* Bi12SiO20 (I23), Ga on Si's site: the study of a defect (r2SCAN, against HSE06's band edges, with one trapped carrier's self-interaction removed) defect formation energy for a midgap Fermi level, minimized over the allowed atomic chemical potentials -0.17 eV
* RbTi2OSe2 (P4/mmm): DFT-r2SCAN formation energy -1.95 eV/atom